DFT results

DFT-PBEsol run on KBaBO3 [C2/m, No. 12] (remark: without LO-TO splitting) finished: highest optical phonon frequency at Γ = 1233 1/cm
rSCAN run on Al5Sb3Se3 [Pmm2, No. 25] finished: calculated min. direct gap = 1.109 eV
AK13 run on K2NaLiTe2 [P-4m2, No. 115] finished: calculated Eg = 5.30 eV
DFT-HSE06 run on MgCdZn3Se5 [R3m, No. 160] finished: calculated Eg = 2.12 eV